Computed values

MgGa5O8 (space group F-43m), N substituting for O (next to 4 Ga), 12.5% N by r2SCAN -> unit-cell parameter a 8.343 Å, average nearest-neighbor distance at the 4-coordinate dopant site 1.931 Å, volume change per atom -3.120 %
Ag5Se (space group P-62m), (10-10) surface, 8.7 Å film by LDA -> calculated band-gap energy 0.0 eV
Ba2AgO3 (space group Immm) by HSE06 -> incompressibility 84 GPa
Ag1 S2 (space group Fmmm), two-dimensional (2D) nanosheet, 2 layers by LDA -> electron affinity (EA) 5.4 eV